First-principles data

PET-OMat-S (machine-learned potential) predicts that Sb substituting for P in CaFeIrP2 (space group I-4m2) (1 in 10) has an energy of substitution of 1.62 eV.